First-principles data

Compound; Theory; Remark; Result
surface reaction CH3C(O)CHCHCHCH* + O* ⟶ CH3C(O)CHCHCHC* + OH* on the Ru(0001) slab; rev-vdW-DF2; close to its periodic image, so may depend on the cell's size; "C–H distance in the transition state, breaking bond 1.48 Å; dTS(H-O), forming bond 1.26 Å; magnitude of the imaginary frequency at the transition state in the rigid-slab approximation 1594 1/cm; Q_ads^TS (Bader, net) -1.59 e; E_ZPE(TS) − E_ZPE(IS) -0.12 eV"
the reaction CHCCH* → CHCC* + H* on Mo(321); rev-vdW-DF2; -; "C–H distance in the transition state, breaking bond 1.54 Å; magnitude of the imaginary frequency at the transition state in the rigid-slab approximation 1016 1/cm; Q_ads^TS (Bader, net) -1.65 e; E_ZPE(TS) − E_ZPE(IS) -0.13 eV"